## orthorhombic MgAg4Zn8 [Pmm2]
r2SCAN meta-GGA results
average volume of magnesium atoms by Bader partitioning: 8.4 Å^3
average volume of silver atoms by Bader partitioning: 19.5 Å^3
average volume of zinc atoms by Bader partitioning: 15.4 Å^3

## hexagonal LaMgTl [P-62m]
r2SCAN meta-GGA results
NN Mg–Tl separation: 3.04 Å
NN La–Tl separation: 3.34 Å

## bøgvadite (Na2Ba2SrAl4F20)
r2SCAN meta-GGA results
Pugh ratio (K/G): 2.25
compressional wave velocity: 5.19 km/s
speed of sound (transverse waves): 2.74 km/s
average speed of sound: 3.06 km/s
Debye characteristic temperature: 389 K
κph,min: 1.1 W/mK

## strontium vanadate fluorapatite (SVAP)
HSE06 hybrid DFT results
theoretical direct band gap: 5.69 eV
bandgap calculated with spin–orbit coupling (SOC): 5.66 eV

## Pd [I4/mmm]
r2SCAN meta-GGA results
mean atoms-in-molecules (AIM) charge on Pd: 0.00 e

## hexagonal potassium antimonide
r²SCAN+rVV10 results
mn* parallel to the (001) plane: 0.20 m0
electron effective mass along c: 0.15 m0

## Sr2PdPt3Ga4 [P-4m2]
r2SCAN meta-GGA results
electric field gradient Vzz at Sr: 1.39 ×10²¹ V/m²
asymmetry parameter η of the Sr EFG tensor: 0.87
magnitude of e²qQ/h at the Sr site: 10.2 MHz
highest-frequency Sr NQR line: 1.60 MHz
electric field gradient Vzz at Pd: 10.6 ×10²¹ V/m²
asymmetry parameter η of the Pd EFG tensor: 0.00

## Ca3Pd2Au [P4/mmm]
r2SCAN meta-GGA results
Ca-3d N(EF) per eV per Ca atom: 0.30
Pd-4d N(EF) per eV per Pd atom: 0.079
Au-5d N(EF) per eV per Au atom: 0.036

## tetragonal Tl9SmTe6 [I4/m]
r²SCAN+rVV10 results
remark: 4f levels left out
formation energy relative to the convex hull: 0.0 meV atom⁻¹
volumetric mass density: 8.77 g/cm³
SOC-corrected formation energy: -0.528 eV atom⁻¹

## monoclinic SrP3 [C2/m]
r2SCAN meta-GGA results
G-modulus: 29.6 GPa
Young's modulus E: 74.4 GPa
transverse contraction ratio: 0.26
volumetric mass density: 3.34 g/cm³
inverse volume compressibility: 50.5 GPa
elastic anisotropy index Aᵁ: 0.89

## Sr2CaAl [P4mm]
r2SCAN meta-GGA results
plasma energy ħω_p: 2.68 eV
Fermi-surface rms average of vF: 5.92 ×10⁵ m/s
bulk resistivity × electron mean free path: 43.7 ×10⁻¹⁶ Ω m²
minimum plasma frequency: 0.35 eV
max. plasma freq.: 3.27 eV
ρλ along the most favorable axis: 29.5 ×10⁻¹⁶ Ω m²

## tetragonal GdZnSbO [P4/nmm]
r2SCAN meta-GGA results
ab-plane hole mass: 0.24 m0
hole effective mass along c: 1.7 m0